First-principles data

Formula	Space group	Case	Method	Remark	Result
Li2MnSnSe4	I-4	neutral Se interstitial, 32-atom cell, from the pure elements	HSE06	doubtful: it includes the strain energy of another functional's geometry	E_f 1.45 eV
Ba3In2O5Se	P4/mmm	P substitutional on Se, substituted fraction x = 1/4	SOGGA	doubtful: it includes the strain energy of another functional's geometry	substitutional energy 3.02 eV
BaAg2Te2	Pnma	(0 1 0) slab, 6.9 Å thick film	r2SCAN	-	electron affinity (EA) 2.96 eV
HfPt2Ni	P4/mmm	Au substitutional on Ni, 25% Au substitution	r2SCAN	-	unit-cell parameter a 3.976 Å; lattice constant c 3.919 Å; mean dopant–neighbour distance over the 12 closest atoms 2.847 Å; atomic volume change ΔΩ/Ω0 3.066 %
CaNbB4	P6/mmm	(11-20) slab, 7.7 Å thick film	r²SCAN+D3(BJ)	-	surface energy 2.90 J m-2
ScZr3Sn2	P-4m2	neutral C at an interstitial site, 24-atom supercell	PBEsol	-	electronic density of states near the Fermi level (within about 0.4 eV) 0.749 states/eV per atom
Y4ScSe7	Cm	neutral Y vacancy (site 2 of 4), 36-atom cell, from the pure elements	r²SCAN+D3(BJ)-ATM	doubtful: it includes the strain energy of another functional's geometry	E_f 3.05 eV
MnPt2Zn8	Immm	-	HISS	not the ground state	electronic density of states near the Fermi level (within about 0.4 eV) 0.234 states/eV per atom; spin polarization near EF -3.90 %; largest atomic spin magnetic moment 4.266 Bohr magnetons
BeCN2	I-4m2	-	PET-MAD-S 1.6 (machine-learned potential)	-	minimum optical phonon frequency ω_min at the Γ point (imaginary modes negative) 336.6 cm-1
VMoO5	P4/n	Ge substitutional on O (2-fold site), substituted fraction x = 1/20	HSE06	doubtful: the cell isn't fully relaxed	electronic density of states near the Fermi level (within about 0.4 eV) 0.003 states/eV per atom; total magnetic moment per cell 8 Bohr magnetons; largest atomic spin magnetic moment 2.216 Bohr magnetons
K2NaCoN6O12	Fm-3	neutral H at an interstitial site, 44-atom supercell	SCAN+rVV10	-	calculated widest band gap in the vicinity of the Fermi level 1.460 eV; calculated energy gap between occupied and unoccupied states 1.460 eV
LaPd2O4	I41/a	-	PBEsol+DMFT	-	largest screened d-shell local moment in the paramagnetic phase 0.091 Bohr magnetons; max. d-shell μ_inst 1.043 Bohr magnetons
V4AuC2S	P-6m2	Ti substitutional on vanadium (site 2 of 2), substituted fraction x = 1/16	r2SCAN	-	unit-cell parameter a 3.050 Å; lattice constant c 11.80 Å; mean dopant–neighbour distance over the 3 closest atoms 2.092 Å; atomic volume change ΔΩ/Ω0 0.720 %
KLi2As	Pmmn	-	LDA	-	formation energy -0.68 eV/atom
Sr2Pb4TeSe5	C2	-	BLYP	doubtful: it includes the strain energy of another functional's geometry	formation energy -1.06 eV/atom
Zr2TiO6	P42/mnm	(100) surface, 9.5 Å film	HISS	doubtful: it includes the strain energy of another functional's geometry	surface energy 1.18 J m-2
Zr4TeSe3	Pmm2	-	mBEEF	-	formation energy -1.19 eV/atom
chalcopyrite CuBSe2	I-42d	(1 1 0) slab, 9.3 Å thick film	HSE06	-	IP 5.81 eV
CaMgMo2O8	P2	-	PBEsol	doubtful	effective mass of electrons 4.53 m₀
Ru4RhNi	P3m1	-	PET-OMat-S (machine-learned potential)	-	minimum optical phonon frequency ω_min at the Γ point (imaginary modes negative) 76.82 cm-1
CuGaSi2O6	R3	neutral Cu-on-Ga antisite defect, 40-atom supercell	DD-PBE0	-	calculated widest band gap in the vicinity of the Fermi level 2.047 eV; total magnetic moment per cell 2 Bohr magnetons; largest atomic spin magnetic moment 0.471 Bohr magnetons
Zr6RuIn	R-3	(10-10) slab, 9.3 Å thick film	GAM	doubtful: it includes the strain energy of another functional's geometry	surface energy 1.99 J m-2
Zn2ZrGe2	Cmcm	(0 0 1) slab, 9.5 Å thick film	SG4	-	calculated bandgap energy 0.00 eV
Heusler MnRh2Al	-	-	HSE06	-	magnetic moment 1.18 μ_B/atom
Cs3LaI6	P42/m	Cl substitutional on I (5-fold site), substituted fraction x = 1/24	HISS	-	calculated widest band gap in the vicinity of the Fermi level 4.692 eV; calculated energy gap between occupied and unoccupied states 4.692 eV
ordered Sn0.25Ge0.375Si0.375	Amm2	As substitutional on Sn, substituted fraction x = 1/8	r²SCAN+rVV10+SOC	-	calculated energy gap between occupied and unoccupied states 0.000 eV
baddeleyite-type TiO2	P21/c	Mn substituting for Ti, 1 in 8	SOGGA	-	total magnetic moment per cell 3 Bohr magnetons; largest atomic spin magnetic moment 2.689 Bohr magnetons
HfZrTi2As2	I4mm	(100) surface, 3.7 Å film	HSE06	-	work function Φ 3.71 eV
GdCu2Ge2	I4/mmm	(1 0 0) slab, 6.0 Å thick film	PBEsol	-	surface energy 1.60 J m-2
VPt2S3Se3	Cm	sheet, 2 ML	r²SCAN+D3(BJ)	doubtful	IP 5.21 eV
Ag2Sn3Se8	C2/m	(1 1 0) slab, 13.0 Å thick film	r2SCAN	-	electron affinity (EA) 4.60 eV
InGa2TeSe2	Cm	sheet, 1 layer	r²SCAN+D3(BJ)	doubtful	electron affinity (EA) 3.79 eV